First-principles data

* Mg6PdIn5 intermetallic (Cmmm): r²SCAN optical dielectric constant (real part, 633 nm) -21, imaginary part of the dielectric function at 633 nm 23
* barium manganese scandium oxide (Ba4Mn3ScO12) (R-3m): r²SCAN+U volume scaling exponent of the magnetic moment 0.50, bulk modulus (K) 124 GPa
* cobalt rhenium oxide (CoRe2O8) (P-3m1): r²SCAN+U+rVV10 shifted to the HSE06 gap n(E ⊥ c) at 589 nm 2.07, nc(589 nm) 2.05
* strontium lanthanum indium telluride (Sr2LaInTe4) (P2/m): r²SCAN+rVV10 energy offset between the first and second valence bands 1.33 eV
* AuCr(SO4)2 (C2/m): r²SCAN+U minimum S–O interatomic distance 1.47 Å, minimum Cr–O interatomic distance 1.96 Å, minimum Au–O interatomic distance 2.04 Å
* La2Pt4Zn3Sn intermetallic (P-4m2): r²SCAN electronic density of states N(EF) with SO coupling 0.54 per eV per atom
* MgAu3Ga (Pmmn): r²SCAN perceptual lightness L* 87, CIE 1976 a* coordinate -3, b* value 6, CIE 1976 a,b chroma 7
* tetragonal Fe2B (I4/mcm): r²SCAN ρ × λ (worst axis) 12.7 ×10⁻¹⁶ Ω m², current spin polarisation P 42 %
* eta-carbide W3Co3C: r²SCAN average W Bader charge 0.83 e, average Co Bader charge -0.24 e, average C Bader charge -1.77 e
* SrB12H12 (P31c): r²SCAN + spin-orbit coupling valence-band spin splitting 0.00 meV, conduction-band spin splitting Δc 0.00 meV
* MgNbRu2 intermetallic (Fm-3m): r²SCAN spectral reflectance R(λ) at 450 nm 56 %, spectral reflectance R(λ) at 550 nm 55 %, spectral reflectance R(λ) at 633 nm 55 %, spectral reflectance R(λ) at 650 nm 55 %
* Cu2ZrGa intermetallic (Fm-3m): r²SCAN λ_dip (reflectance) 520 nm, dip reflectivity R_dip 40 %